When an In atom (neighbours O at 2.16, 2.17, 2.18, 2.18 and 2.24 Å; nearest metal Ga at 2.87 Å; 2.14 Å from the defect) at an O vacancy (charge +1; the missing O was bonded to 3 In and 1 Ga; nearest metals In at 1.5 Å, In at 2.1 Å, In at 2.4 Å, Ga at 2.8 Å and In at 3.6 Å) in amorphous InGaZnO4 (cooled at 270 K/ps) is calculated with LAK on r2SCAN geometries (remark: not checked against measurements; a learned potential made the glass; the isotropic part lacks core polarization; this form is never the stable one in HSE06), the isotropic hyperfine constant A<sub>iso</sub> of ¹¹⁵In is 2049 MHz, the principal hyperfine parameter A<sub>ii</sub> of ¹¹⁵In (smallest in magnitude) is 1974 MHz, the intermediate-magnitude principal value of the ¹¹⁵In hyperfine tensor is 1982 MHz and the A<sub>max</sub>(¹¹⁵In) (hyperfine principal value of largest magnitude) is 2191 MHz.

When the aqueous cleavage of the Si-N bond of Si(NH2)2(OH)-NHSiH3 (a cluster model of silicon nitride) by HO2⁻ (keeping its O-O bond) (3 further explicit waters, etchant at 1 mol/L, an alternative to the lowest path found, associative path) is calculated with PBE0-D3(BJ)/SMD//B3LYP-D4 (remark: this method missed its lab check; ωB97M-V's Si-N barriers are far below those from measured etch rates), the ΔG‡ at 25 °C (maximum rise in G from the reactants or any prior minimum) is 48.3 kJ mol⁻¹.

When a single B_Ru defect on a site 3.9 Å under the stepped (10-15) surface of Ru is calculated with BEEF-vdW on rescaled rev-vdW-DF2 geometries (remark: the same calculation in rev-vdW-DF2 missed its lab check on pure metals), the formation energy of substitutional B at the Ru site relative to BH<sub>3</sub>(g) − 3/2 H<sub>2</sub>(g) and Ru(s) is 1.05 eV.

We ran r2SCAN+rVV10 on polar orthorhombic (Pca21) Hf<sub>0.5</sub>Zr<sub>0.5</sub>O<sub>2</sub> with B on 12.5% of the cation sites and compensating vacancies on 3.12% of the O sites (zero external stress, one Hf<sub>14</sub>Zr<sub>14</sub>B<sub>4</sub>O<sub>62</sub> SQS supercell, one domain, index 1 for the long axis and 3 for the polar axis, pointing along P relative to fluorite) (remark: not checked against measurements) and found that its C<sub>11</sub> is 306 GPa, its C<sub>22</sub> is 306 GPa, its C<sub>33</sub> is 350 GPa, its C<sub>23</sub> is 102 GPa, its C<sub>13</sub> is 100 GPa and its C<sub>12</sub> is 102 GPa.

When the Si–N bond-breaking reaction between H<sub>3</sub>PO<sub>4</sub> and Si(OH)<sub>2</sub>-NH in the Si3N4 model ring Si(OH)<sub>2</sub>NH(SiH<sub>2</sub>NH)<sub>2</sub> under aqueous conditions (3 added explicit waters, c(etchant) = 1 mol/L, along the associative path) is calculated with ωB97M-V/C-PCM//B3LYP-D4 (remark: this method missed its lab check; the change with temperature is unreliable; ωB97M-V's Si-N barriers are far below those from measured etch rates), the log10(k<sub>Eyring</sub>/s⁻¹) per bond at 80 °C with 1 mol/L etchant is 6.3 and the log10(k<sub>Eyring</sub>/s⁻¹) per bond at 160 °C with 1 mol/L etchant is 5.5.

When a surface Ga atom (bonded to 3 As, and to N of the adsorbate; 0.2 Å below the adsorbate-free surface's top heavy atom) beside intact adsorbed SiMe3(NMe2) on clean (110)-oriented GaAs surface (surface concentration Γ = 0.74 nm⁻²) is calculated with HSE06 ΔSCF on r2SCAN+rVV10 geometries (remark: its lab check passed, but had no case like this; its calibration, in a metal, may not carry over), the Ga 2p3/2 XPS peak position on a binding-energy scale zeroed at the adsorbate-free surface's vacuum level and calibrated with one measured line is 1121.97 eV.

We ran rev-vdW-DF2 on cyclo[C(CH3)N(CH3)SiN(CH3)] adsorbed on Co(0001) (remark: this method missed its lab check) and found that its ΔE<sub>form</sub> (ref. CH<sub>4</sub>(g), NH<sub>3</sub>(g), SiH<sub>4</sub>(g), H<sub>2</sub>(g)) is 2.56 eV.

We ran LAK on r2SCAN geometries on a Ga atom (bonded to 4 O; 3.87 Å from the defect) at an O vacancy holding two H (charge 0; as two H on metals; the missing O was bonded to 2 In and 1 Ga; nearest metals In at 1.8 Å, Ga at 1.8 Å, In at 2.3 Å, Ga at 3.1 Å and Ga at 3.2 Å) in amorphous In-Ga-Zn oxide (In:Ga:Zn = 1:3:2) (remark: such values missed their lab check; a learned potential made the glass; the sign means little, as η is near 1) and found that its nuclear quadrupole coupling constant C_Q of ⁷¹Ga is -19.0 MHz.

When the third transition state in the aqueous cleavage of the Si-Si bond of Si(OH)F-Si on an edge of a ten-atom cage cut from silicon and capped with H, as on a (100) face (a cluster model of silicon) by HF (3 further explicit waters, etchant at 1 mol/L, associative path; at this point: 2 H transfers) is calculated with ωB97M-V/SMD//B3LYP-D4, the IAO partial charge of the central Si is 1.65 e and the intrinsic atomic orbital (IAO) charge of the departing silicon is -0.26 e.

We ran DFT-PBEsol on polar orthorhombic (Pca21) HfO<sub>2</sub> with Al on 6.25% of the cation sites and compensating vacancies on 1.56% of the O sites (uniform cation-plane-crossing switching path through Pbcm (oxygen crosses), (111) film, ε<sub>biax</sub> = +1%, one quasirandom Hf<sub>30</sub>Al<sub>2</sub>O<sub>63</sub> cell) (remark: the same calculation in r2SCAN+rVV10 missed its lab check; real films switch at far lower fields) and found that its E<sub>c</sub> (intrinsic, max. path slope, forward) is 18.1 MV/cm and its backward intrinsic coercive field (maximum-slope estimate from the switching path) is 17.8 MV/cm.

We ran DFT (r2SCAN) on Se-substituted InAs (F-43m, 3.12% Se occupancy on the As site, 5.6×10²⁰ cm⁻³) (neutral dopants in a periodic supercell, undoped r2SCAN+rVV10 lattice parameters) (remark: not checked against measurements; rough, as the carriers share unlike valleys) and found that its mean linear eigenstrain of the cell is 0.225 %, its dopant lattice expansion coefficient β = (Δa/a)/N is 4.05 Å³ and its calculated strain-only band gap change ΔE<sub>g</sub> on doping is -0.037 eV.

When the etch step (*Si)3Si(CH3) + HF(g) → (*Si)2SiF(CH3) + *SiH (HF breaking the Si-Si back bond) on CH<sub>3</sub>-terminated Si(111) (one CH<sub>3</sub> per top-layer Si) (1.15 nm² slab model) is calculated with r2SCAN+rVV10, the Si-F distance at the transition state (a bond that the reaction forms) is 2.97 Å, the Si-H distance at the transition state (a bond that the reaction forms) is 1.62 Å, the fluorine–hydrogen separation in the transition state for the bond that breaks is 1.56 Å, the TS bond distance of the Si–Si bond cleaved in the reaction is 2.85 Å and the lower bound for the imaginary wavenumber at the transition state is 513 cm^-1.

When bromine atom bound to the bare tungsten(110) surface (at an adsorbate coverage of 0.88 per square nanometre) is calculated with r2SCAN+rVV10, the shortest interfacial Br-W bond, adsorbate Br to substrate W is 2.64 Å.

We ran r2SCAN-D4//ωB97X-D3(BJ) on Al(C<sub>2</sub>H<sub>5</sub>)<sub>3</sub> + CH<sub>3</sub>OH → Al(C<sub>2</sub>H<sub>5</sub>)<sub>2</sub>(CH<sub>3</sub>O) + C<sub>2</sub>H<sub>6</sub> (gas-phase protonolysis) (remark: the same calculation in ωB97M-V missed its lab check on activation energies) and found that its enthalpy of activation at 298 K (singlet pathway, from separated reactants) is -41.1 kJ mol⁻¹.

When an O atom (bonded to 2 Ga and 1 Zn; 3.35 Å from the defect) at interstitial H (charge -1; as a hydroxyl; nearest metals Ga at 2.5 Å, Ga at 2.6 Å, Ga at 2.6 Å, In at 2.7 Å and Ga at 3.4 Å) in a-In–Ga–Zn–O with cation ratio In:Ga:Zn = 1:2:1 is calculated with LAK on r2SCAN geometries (remark: such values missed their lab check; a learned potential made the glass; metals trap two of the electrons, and in HSE06 such forms are almost never as stable as charge +1; includes a lasting rearrangement of the glass), the ¹⁷O quadrupolar coupling constant C_Q is -3.54 MHz.

We ran rev-vdW-DF2 on r2SCAN+rVV10 geometries on the reaction Si-CH3 + HF → Si-F + CH4 of one molecule with one Si-CH3 bond in Si<sub>22</sub>C<sub>22</sub>O<sub>33</sub>H<sub>66</sub> supercell representing low-k OSG (SiCOH) with one terminal methyl per Si (one bond selected for low E<sub>product</sub>, r = 1.85 Å, θ(Si–C–X) = 110°/110°/113°, nearest neighbors of attacked Si: 3 O and 1 C, of leaving C: 3 H and 1 Si) (remark: barely checked against measurements; the glass is a bond-switching model; probably about 0.2 eV too low, to judge by coupled cluster on molecules) and found that its TS energy (relative to the isolated molecule and bare glass) is 1.58 eV and its energy barrier relative to the most stable pre-reaction complex at the bond is 1.77 eV.